First-principles data

Crystal	Symmetry	Theory	Calculated density [g/cm3]	Formation energy with respect to competing phases [meV/atom]	E_coh [eV atom⁻¹]
CsZn₄As₃	P4/mmm	r2SCAN+rVV10	5.65	-41	2.49